CrBe2 (P63/mmc): calculated and measured properties

Density
- calculated, DFT-PBEsol: 4.47 g/cm³
- calculated, DFT-r2SCAN: 4.09 g/cm³
- calculated, DFT-PBE: 4.29 g/cm³
- experiment: 4.245 g/cm³ (X-ray density)
- experiment: 4.34 g/cm³ (X-ray density)